α-quartz SiO2(0001) with 9.7 geminal silanols per nm², band of the O-H stretch of hydrogen-bonded OH bonded to Si (the lower in wavenumber of 2 such; 4 modes per cell) at the reacting site before the step O-H* + HfCl4 → O-HfCl3* + HCl, 1.4 nm² cell by GGA-PBEsol (remark: such values missed their lab check in r2SCAN+rVV10) => harmonic freq. (intensity-weighted avg.) 3155 cm⁻¹
m-hafnium dioxide, Si(Hf)-Ta(Hf) complex, charge 0, spin 1/2, about C1 symmetry, nucleus: Hf with 7 O at 2.04 to 2.24 Å, 3.46 Å from the atom with the most spin by r2SCAN on HSE06 geometries => Voronoi atomic spin population ρ 0.011 electrons